DFT results

the transition state for diffusion of P into the Si-terminated tetragonal WSi2(112) surface, 1.2 P atoms/nm², between its most stable site on the surface and that up to 2.15 Å deep; rev-vdW-DF2 (remark: rough, as the saddle is mainly a motion of other atoms; the saddle leads to a state with a displaced host atom); lower of the two P vibrational frequencies perpendicular to the path (host atoms fixed) 360 1/cm; frequency ν of the stiffer of the two P vibrations perpendicular to the diffusion path, host held fixed 408 1/cm